{"formula": "OH-terminated amorphous SiO2 (4.1 OH nm⁻²)", "case": "etch step (*O)2SiF2 + CHF3(g) → (*O)SiF3 + *OCHF2 (CHF3 breaking the Si-O back bond; once the site has reacted with 1 HF), central Si with r(Si–F) = 1.57, 1.58 Å and r(Si–O) = 1.60, 1.61 Å before reaction, scissile bond 1.61 Å, A_cell = 1.45 nm²", "xc": "r2SCAN+rVV10", "remark": "one patch of a glass that a learned potential made; one site of one small amorphous model; the surface is metastable, as it has a lower form; charges from the smooth valence density", "total Bader charge of the gas-derived atoms in the adsorbed product state [e]": -0.25}
{"formula": "bare β-Si3N4(10-10) slab", "case": "etch step HCl(g) → Cl (on 1 Si) + H (on 1 N) (HCl splitting its H-Cl bond, starting over Si and N), lateral cell size: 1.32 nm²", "xc": "r2SCAN+rVV10", "remark": "charges from the smooth valence density", "transition-state Bader charge summed over all atoms of the incoming gas [e]": 0.01, "total Bader charge of the gas-derived atoms in the adsorbed product state [e]": -0.27}